Calculated properties

Formula  Space group  System  Functional  Remark  Result
ordered GdInSe2.5S0.5  Cm  -  rVV10  -  formation energy from the elements -1.2 eV atom⁻¹
PdNiTi4  Cmmm  on the lattice of Ti4PdAu  DFT (PBEsol)  -  average DOS within approximately ±0.2 eV of the Fermi level 0.918 states/eV per atom
Al3NiLa  I4mm  -  HSE06 hybrid DFT  doubtful: it includes the strain energy of another functional's geometry  formation energy from the elements -0.6 eV atom⁻¹
ZrNbAl6  Cmmm  -  r2SCAN meta-GGA  -  EPC constant λ 0.158; electron mean free path λ (300 K) 17.04 nm